We ran r2SCAN meta-GGA on CsNaRhH₅ [#28] and found that its D_calc is 3.74 g/cm³ and its E_coh is 2.67 eV atom⁻¹.